Calculated properties

Within r2SCAN, Cu4Be (#11) is found to have a net magnetization of 0.00 μB per atom.

Within r2SCAN, Ca5Y2O8 (#71) is found to have an average volume per atom of 14.7 A^3/atom.

Ni2GeMoRe2O14 (#163) was studied in r2SCAN+U+rVV10, where its average volume per atom equals 12.5 A^3/atom.

Within r2SCAN, Zr2Ta2C3 (R-3m) is found to have a shear modulus G of 170 GPa and a modulus of elasticity of 413 GPa.

Zr5CN4 (#194) was studied in r2SCAN, where its bulk modulus B equals 252 GPa.

Mg2Be2As2Te (#166) was studied in HSE06+D3, where its calculated band gap equals 1.30 eV.

NaGdBr4 (#13) was studied in r2SCAN, where its net magnetization equals 0.00 μB per atom.

Tl4CaTe3 (I4/mcm) was studied in the study of doping limits (r2SCAN+rVV10, against HSE06's band edges), where its p-type Fermi level limit above Ev equals -0.76 eV and its n-type pinning energy below the CBM equals 0.55 eV.

ZnBeSi2N4 (#7) was studied in HSE06, where its formation energy equals -1.06 eV atom⁻¹.

Within r2SCAN, Ba4Nb14O23 (#65) is found to have a formation energy of -2.75 eV atom⁻¹.

Within HSE06, Sr2ZnO3 (#62) is found to have a calculated band gap of 4.05 eV.

The (102) surface of VMnP (P-62m) was studied in r2SCAN+rVV10, where its surface energy equals 1.96 J/m2.

Within r2SCAN, Mg3Ti4N4 (P-3m1) is found to have a calculated band gap of 0.00 eV.

Within r2SCAN, AgTiNbO5 (#11) is found to have a formation energy of -2.53 eV atom⁻¹.

Within HSE06, CrGeO5 (#7) is found to have a calculated direct band gap of 2.48 eV and a calculated Eg (with SOC) of 2.37 eV.

Cs2K2PdTe2Cl2 (Cmmm) was studied in r2SCAN+rVV10, where its average volume per atom equals 32.9 A^3/atom.